crystal, symmetry, case, theory, result
NiAu2Sn4, C2/m, "(110) surface, 7.7 Å film", LDA, density of states within about 0.2 eV of the Fermi level 0.488 states/eV per atom
ScAlGe, I4/mmm, "(001) surface, 13.7 Å film", r²SCAN, work function 3.41 eV
Sc2C, P-3m1, "substitutional tantalum impurity at the scandium site (Ta_Sc), 1 in 18", PET-OMAD-S (machine-learned potential), substitution energy -0.19 eV
β-UCdO4, -, "(010) surface, 3.5 Å film", HSE06, calculated smallest direct gap 3.810 eV